First-principles data

* trirutile ZnSb2O6: G₀W₀@r²SCAN (with r²SCAN's spin-orbit coupling added) calculated minimum direct band gap (G0W0+SOC) 3.24 eV, calculated G0W0+SOC direct–fundamental gap difference 0.00 eV